SiO$_2$(101) (α-cristobalite, 4.9 single silanols/nm²), gain peak (mostly the symmetric C-H stretch of CH2 bonded to C and Zn) in the infrared difference spectrum (after less before, reacting groups only, field normal to the surface, 20 cm-1 line width) of the step O-SiMe3* + ZnEt2 → O-ZnEt* + SiMe3Et (earlier: SiMe3(NMe2) binds at O-H and loses NMe2 as HNMe2), computational cell 1.6 nm² in area by r²SCAN+rVV10 (remark: such values missed their lab check in r2SCAN+rVV10; the product may have lower forms) => harmonic wavenumber 2984 cm-1